Calculated properties

With r²SCAN with semicore states, we obtain for an In atom (bonded to 6 O at 2.09 to 2.32 Å) in amorphous In-Ga-O with In:Ga = 3:1 (sample 7, generated by quenching, no defect introduced) (remark: such values missed their lab check, which had only other elements; a learned potential made the glass) a quadrupole coupling C_Q of ¹¹⁵In of -188 MHz.